Computed values

## Cu3MgV4O14 in P1, triclinic
r²SCAN+U with the gap of HSE06, with independent particles results
film's extinction coefficient k at 248 nm: 0.57
film's refractive index n at 248 nm: 2.65

## Pd2InSn2 in P4/mbm
r²SCAN, with independent particles results
film's extinction coefficient k at 248 nm: 2.54
film's refractive index n at 248 nm: 1.42

## MnPd4 in I4/m
r²SCAN, with independent particles results
film's extinction coefficient k at 248 nm: 2.21
film's refractive index n at 248 nm: 1.34

## double perovskite Ba2LuIrO6
r²SCAN, with independent particles results
film's extinction coefficient k at 248 nm: 0.17
film's refractive index n at 248 nm: 2.64